With DD-r2SCANH, we obtain for tetragonal ordered Sr0.5Ca0.5TiO3 [No. 123] (2:2 superlattice) a median of the energy distribution of optical transitions of 8.197 eV.
With PET-OMat-S+D3(BJ) (machine-learned potential), we obtain for trigonal ordered Cd0.5Hg0.5Te [No. 156] (2:2 superlattice) a bulk modulus B_0 of 41 GPa.
With LAK, we obtain for orthorhombic Hf4Co2NiPd [No. 25] (1:1 superlattice) a N(E) within ~0.4 eV of E_F of 0.681 states/eV per atom.
Calculations on tetragonal MnCoFe2 [No. 123] (2:2 superlattice) with PET-OMat-S (machine-learned potential) yield a cell volume per atom of 11.3 A^3/atom.
With LDA, we obtain for tetragonal LaScAl2O6 [No. 123] (1:1 superlattice) an electron band mass of 0.75 m_e.
Calculations on tetragonal ordered Sn0.5Si0.5O2 [No. 119] with LAK yield a cell volume per atom of 11.2 A^3/atom.
Calculations on orthorhombic HfZrIr3Ni3 [No. 25] (1:1 superlattice) with optPBE-vdW yield a N(E) within ~0.4 eV of E_F of 0.807 states/eV per atom.
With LDA, we obtain for hexagonal Fe2Co2PtNi [No. 183] (1:1 superlattice) (remark: doubtful) a MAE per atom (> 0 for easy axis) of -0.297 meV atom⁻¹ and a magneto-crystalline anisotropy energy (MAE) per volume (positive values favour an easy axis) of -4.278 MJ/m³.
With HSE06, we obtain for Fe6ScAlN [P4/mmm] (2 + 2 superlattice) a largest atomic spin magnetic moment of 2.822 μ_B.
Calculations on monoclinic Nb3V3Ru2 [No. 12] (2:2 superlattice) with PBEsol yield a N(E) within ~0.4 eV of E_F of 0.722 states/eV per atom.
With SevenNet-0 (machine-learned potential), we obtain for tetragonal Pd2Pt2NiCu3 [No. 123] (2:2 superlattice) a formation enthalpy of -0.12 eV atom⁻¹.
Calculations on monoclinic Hf2Zr2CN2 [No. 3] (2:2 superlattice) with PET-MAD-S 1.6 (machine-learned potential) yield a bulk modulus B_0 of 183 GPa.
Calculations on cubic FeCo2Zn [No. 225] with HSE06 yield a N(E) within ~0.4 eV of E_F of 0.578 states/eV per atom, a spin polarization around the Fermi energy of -61.08 % and a largest atomic spin magnetic moment of 3.155 μ_B.
With HSE06, we obtain for MgAgHf2Zr2Pd2 [P4mm] (1 + 1 superlattice) a calculated band gap of 0.00 eV.
Calculations on Cd4MgHgSe4Te2 [Pmm2] (1 + 1 superlattice) with PET-MAD-S 1.6 (machine-learned potential) yield a bulk modulus B_0 of 43 GPa.
Calculations on monoclinic PbSnTeSe [No. 7] (2:2 superlattice) with PBEsol (remark: doubtful: the gap is so narrow that the bands may be inverted) yield a reciprocal of the direction-averaged inverse hole effective mass of 0.322 m_e.